First-principles data

formula & space group & system & method & remark & result \\
\hline
InSbSe3 & Pnma & (100) surface, 10.1 Å film & DFT (r2SCAN) & - & E_vac − E_CBM 4.80 eV \\
Y2ZrPd9 & P4/mmm & - & DFT (PBEsol) & - & N(E) within ~0.4 eV of E_F 0.445 states/eV per atom \\
Pd3In & #194 & - & rVV10 & - & N(E) within ~0.2 eV of E_F 0.810 states/eV per atom \\
TiCoPdGa & #119 & neutral vacancy on the Ti sublattice (VTi), 32-atom cell, from the pure elements & DFT (r2SCAN) & - & formation enthalpy 2.52 eV \\
Ba2Au3Ge & #25 & - & TM & - & ΔE_f -0.56 eV atom⁻¹ \\
CoVO4 & Cmcm & Se substituting for O (2-fold site), 1 in 24 & DFT (LDA) & - & calculated electronic gap between occupied and empty levels 0.120 eV \\
LaHfNbN3 & #11 & (100)-oriented surface, 16.7 Å film & hybrid DFT (HSE06) & doubtful: it includes the strain energy of another functional's geometry & γ_surf 2.24 J/m² \\
BaSrTa2O7 & #71 & - & MS1 & - & calculated maximum bandgap in the neighbourhood of the Fermi energy 2.518 eV; calculated electronic gap between occupied and empty levels 2.518 eV \\
TiCoSn & #62 & Cd substitutional on Sn (CdSn), 1 in 8 & DFT (r2SCAN) & doubtful: the average over energy may be far from the value at the Fermi level itself, and can even change the other way & N(E) within ~0.4 eV of E_F 0.548 states/eV per atom \\
PdAuSb2 & P-3m1 & (10-10) surface, 3.7 Å film & hybrid DFT (HSE06) & doubtful: it includes the strain energy of another functional's geometry & γ_surf 0.36 J/m² \\
Mg4Pt2PdAu & #166 & (10-10)-oriented surface, 5.2 Å film & hybrid DFT (HSE06) & - & work function Φ 3.94 eV \\
diniobium carbide (Nb2C) & #164 & Cd substitutional on Nb (CdNb), 1 in 18 & vdW-DF3-opt1 & - & N(E) within ~0.4 eV of E_F 0.482 states/eV per atom \\